Within r²SCAN, Ru_Rh in AgRhMg₅ (P4/mmm) (1/4 substitution) is found to have an energy of substitution of 1.42 eV. A neutral Al vacancy (5-fold site) in BaPtAl6 (P4/mmm) (32-atom cell) was studied in mTASK, where its DOS within ~0.4 eV of E_F equals 0.284 states/eV per atom. Within r²SCAN, Mn₈Be₆Si₆O₂₄SeS (P23) (remark: not the ground state) is found to have a VRH shear modulus G of 46.49 GPa, a Young's modulus (Voigt–Reuss–Hill average) of 124.1 GPa, a maximum local spin moment of 4.285 Bohr magnetons, a mixing energy relative to Be₃Mn₄Si₃O₁₂S and Be₃Mn₄Si₃O₁₂Se in the P-43n structure of 0.719 meV per atom, a ν_VRH of 0.334 and a longitudinal wave speed c_L in a polycrystal of 7.461 km s⁻¹. A (110)-cut slab of Al₅Ni (≈8 Å thick, Al → Cu substitution at the outermost Al sites) was studied in r²SCAN, where its DOS within ~0.2 eV of E_F equals 0.400 states/eV per atom. Within r²SCAN, CoIrTiSi (F-43m) (remark: not the ground state) is found to have a computed maximum gap around the Fermi energy of 0.220 eV and a computed HOMO-LUMO energy gap ΔE_HL of 0.220 eV. Within HSE06, Ge substituting for Sb (site 4 of 7) in InGa5AlSb7 (Cm) (1 in 21) is found to have a computed maximum gap around the Fermi energy of 0.577 eV and a computed HOMO-LUMO energy gap ΔE_HL of 0.000 eV. Within r2SCAN+SOC, Sc₂Ca₂Sb₂P (100) (I4/mmm) (12.1 Å slab) is found to have a DOS within ~0.2 eV of E_F of 0.605 states/eV per atom. Within rMS-RPBEl, NbPd5 (C2/m) is found to have a DOS within ~0.4 eV of E_F of 0.788 states/eV per atom. Within TM, AlMoNbTi (P4mm) is found to have a DOS within ~0.4 eV of E_F of 0.571 states/eV per atom. Within mBEEF, CaSr₂BaSb₂O (100) (I4mm) (12.3 Å slab) (remark: doubtful: it includes the strain energy of another functional's geometry) is found to have an E_surf of 0.69 J/m². Within N12, a two-dimensional crystal of Mo₂NbSe₄Te₂ (remark: doubtful: the cell's symmetry or starting geometry may have kept it from a lower structure) is found to have a work function φ of 4.79 eV. Au substituting for Ge in Hf3Ge2 (P4/mbm) (1 in 12) was studied in PET-OMat-S (machine-learned potential), where its energy of substitution equals 1.06 eV. Al₄CoRh₅ (110) (P4/mmm) (6.3 Å slab) was studied in PET-OMat-S (machine-learned potential), where its E_surf equals 1.82 J/m². Within r²SCAN, permingeatite (Cu₃SbSe₄) is found to have a unit-cell edge length a of 5.661 Å and a lattice constant c of 11.30 Å. When Cu3SbSe4 (I-42m) is measured, a = 5.654, c = 11.256 Å (298 K). Ni₂CoMo (Cmcm) was studied in r²SCAN, where its atomic volume equals 11.4 Å3/atom. Within PBEsol, Cd substituting for Hg in HgGeSe (P3m1) (1 in 9) is found to have an energy of substitution of 0.09 eV. Within PBEsol, Co14Al23Ge (P1) is found to have a DOS within ~0.4 eV of E_F of 0.564 states/eV per atom. SmOF (010) (Pnma) (5.6 Å slab) was studied in PBEsol, where its E_surf equals 1.02 J/m². Within HSE06, K₂FrF₃ (P-3m1) is found to have a unit-cell edge length a of 3.994 Å and a lattice constant c of 9.843 Å. Lu_Sc in Cu₅Sc (F-43m) (1/4 substitution) was studied in PBEsol, where its DOS within ~0.4 eV of E_F equals 0.505 states/eV per atom. Cu₂BaSi (10-10) (P6₃/mmc) (7.2 Å slab) was studied in r2SCAN+SOC (remark: doubtful), where its DOS within ~0.2 eV of E_F equals 0.273 states/eV per atom. FeKAs (P4/nmm) was studied in MACE-MPA-0 (machine-learned potential), where its B_0 equals 18 GPa. PdY₅Te₄ (I4/m) was studied in PBEsol, where its elastic stiffness constant C33 equals 156.7 GPa, its elastic stiffness constant C44 equals 18.26 GPa, its ν_VRH equals 0.295, its longitudinal wave speed c_L in a polycrystal equals 4.077 km s⁻¹, its transverse acoustic velocity v_T in polycrystalline form equals 2.197 km s⁻¹ and its Debye temperature from elastic constants equals 242.3 K. KGaSe2 (C2/c) was studied in PET-OMat-S (machine-learned potential), where its VRH shear modulus G equals 7.23 GPa, its Young's modulus (Voigt–Reuss–Hill average) equals 18.39 GPa, its ν_VRH equals 0.272, its longitudinal wave speed c_L in a polycrystal equals 2.571 km s⁻¹, its transverse acoustic velocity v_T in polycrystalline form equals 1.439 km s⁻¹ and its Debye temperature from elastic constants equals 150.6 K. Within EAM (force field), Ag₅Pt₂Ni₂ (Immm) is found to have an atomic volume of 15.0 Å3/atom. Within PBEsol, Si_B (next to 1 As and 3 P) in B₇P₂As₃Sb₂ (R3m) (1/28 substitution) is found to have an energy of substitution of 0.97 eV. CeP₂ (P2₁/c) was studied in PBEsol, where its maximum local spin moment equals 0.205 Bohr magnetons. A neutral Pt interstitial in Ca4Pt3 (R-3m) (28-atom cell, Pt-rich) was studied in r2SCAN+SOC (remark: doubtful: it includes the strain energy of another functional's geometry), where its ΔE_f equals -0.92 eV. RhLaP (110) (I4₁md) (5.8 Å slab) was studied in HSEsol+SOC, where its computed energy gap equals 0.00 eV. When bulk RhLaP (I41md) is measured, the band gap is 0 eV (a metal, no gap). A neutral S vacancy (site 1 of 5) in Hf4S5Te3 (Pm) (24-atom cell) was studied in r2SCAN+D3(BJ), where its average displacement of first-nearest-neighbor atoms away from the defect site equals 0.029 Å and its maximum change in position of a host atom equals 0.058 Å. Vac_Zr⁰ (site 1 of 5) in Al₃Zr₁₂Hf (P4/mmm) (32-site supercell, all Δμ = 0 relative to the elemental phases) was studied in r2SCAN+SOC, where its ΔE_f equals 2.62 eV. Within PBEsol, Pt_Sn⁰ in SnPtTa₆ (Pm-3) (32-site supercell, all Δμ = 0 relative to the elemental phases) is found to have a ΔE_f of -1.78 eV.